Pu1 Ru1 (space group Pm-3m, no. 221) (+2.4% [110] uniaxial strain, lateral dimensions fixed) was studied in r²SCAN (remark: doubtful), where its density of states within about 0.2 eV of the Fermi energy equals 1.626 states/eV per atom, its mean Fermi speed equals 2.144 10⁵ m/s, its DOS spin polarization near EF equals 66.95 %, its largest atomic spin magnetic moment equals 4.662 Bohr magnetons, its strain-induced change in total energy equals 5.361 meV atom⁻¹ and its uniaxial stress (tension positive) equals 3.515 GPa.
Ti6AlGa2N3 (space group C2/m) (on the lattice of Zr6AlGa2N3) was studied in HSE, where its density of states within about 0.4 eV of the Fermi energy equals 0.447 states/eV per atom.
Si1 U3 (space group I4/mcm, no. 140) (ε_biax = +1.6% in the (100) plane) was studied in HSE, where its computed Eg equals 0.00 eV. When unstrained Si1 U3 (I4/mcm) is measured, the band gap is 0 eV (metallic, no gap).
Within MACE-MPA-0 (machine-learned potential), Zn5CdSiO8 (space group Immm) is found to have a volume of 11.0 Å³/atom.
Within GGA-PBEsol, Cu3 Ni1 Ru2 W2 (space group Fmmm, no. 69) is found to have a density of states within about 0.4 eV of the Fermi energy of 0.753 states/eV per atom.
Within rVV10, As3SeS2Cl3 (space group P1) (P1 order with 53% unlike pairs) is found to have a relative energy E_rel (reference: R3 ordering) of 10.19 meV atom⁻¹.
ZrTi2Se6 (space group C2/m) (+2% biaxial strain in the (001) plane) was studied in HSE06+D3(BJ) (remark: doubtful), where its computed Eg equals 0.27 eV.
Cu3 In1 Pb1 S4 (space group Ama2, no. 40) (at the lattice parameters of BaCu3InS4) was studied in r²SCAN, where its median of the energy distribution of optical transitions equals 3.983 eV.
monoclinic ZrO2 (space group P21/c) was studied in HLE17 (remark: doubtful), where its harmonic mean of the directional hole effective masses equals 2.471 m_0.
Within GGA-PBEsol, ordered Ga0.4Sc0.6N (space group I4/mmm, no. 139) is found to have a volume of 10.6 Å³/atom.
Ba2 Sn1 Te3 (space group C2/c, no. 15) was studied in HSE, where its shortest Sn nearest-neighbour distance equals 2.956 Å and its d_max from Sn to its first coordination shell equals 3.309 Å.
Within MS2, Mn2N (space group Pnnm) (remark: doubtful: it includes the strain energy of another functional's geometry) is found to have a formation energy of -0.31 eV/atom.
Al4 Ga4 S1 Se7 (space group P3m1, no. 156) ((0001) in-plane biaxial strain of +4.5%, no out-of-plane cell relaxation) was studied in HISS, where its computed smallest valence-to-conduction band gap at the same k-point equals 1.372 eV.
Mn5Au3 (space group P4/mmm) was studied in MS1 (remark: not the ground state), where its net spin moment equals 2.36 μB/atom.
Within HSE, Cu3 Ni1 Te4 (space group P-43m, no. 215) is found to have a formation energy of -0.04 eV/atom.
Within GGA-PBEsol, H3 Np1 (space group P-3m1, no. 164) (ε_biax = +3.6% in the (0001) plane) is found to have a density of states within about 0.4 eV of the Fermi energy of 1.189 states/eV per atom and a half-trace of the in-plane stress tensor (compression negative) of 6.978 GPa.